First-principles data

formula	symmetry	method	remark	result
Ag2Cu4O4(SeO3)	P-1	r2SCAN+rVV10	-	largest atomic magnetic moment 0.58 μB; volume magnetization μ$_{0M}$ 0.00 T; magnetic energy difference ΔE = E$_{other}$ − E$_{FM}$ (lowest-energy other order) -54.5 meV per magnetic atom
tetragonal RuK$_{2}$O$_{2}$	#111	DFT-r2SCAN	-	magnetization M 0.0 μ_B/atom
orthorhombic V$_{2}$Nb$_{5}$N$_{8}$	#63	DFT-r2SCAN	the magnetic order is undecided	largest atomic magnetic moment 1.27 μB; volume magnetization μ$_{0M}$ 0.23 T; abs((N_↑ − N_↓)/(N_↑ + N_↓)) at E$_{F}$ 89 %; magnetic energy difference ΔE = E$_{other}$ − E$_{FM}$ (lowest-energy other order) 2.3 meV per magnetic atom
cubic Os$_{8}$Zr$_{4}$Si$_{3}$B	#221	DFT-r2SCAN	-	shear modulus G 76 GPa; tensile modulus 208 GPa
tetragonal PtIrMn(103)	#99	DFT-r2SCAN	-	surface energy per unit area 2.4 J m-2
rhombohedral NbY$_{2}$S$_{5}$	#166	r2SCAN+rVV10	-	mean atomic volume 25 A^3/atom
CaAl24O36	Amm2	DFT-HSE06	-	theoretical band gap 3.2 eV
monoclinic PtPdMn	#6	DFT-r2SCAN	-	largest atomic magnetic moment 4.08 μB; volume magnetization μ$_{0M}$ 0.00 T; abs((N_↑ − N_↓)/(N_↑ + N_↓)) at E$_{F}$ 0.00 %; magnetic energy difference ΔE = E$_{other}$ − E$_{FM}$ (lowest-energy other order) -133 meV per magnetic atom